- NiAg₇Al₈ (Pm-3m): GAM (remark: doubtful: the cell and its end members may not have kept one structure) energy of mixing from NiAl and AgAl in the Pm-3m structure 11.84 meV/atom
- Ti₈C₅ (R-3m), bromine-for-carbon substitution (Br_C) (site 2 of 3), 1 in 10: r²SCAN+SOC density of states within about 0.4 eV of the Fermi level 0.465 states/eV per atom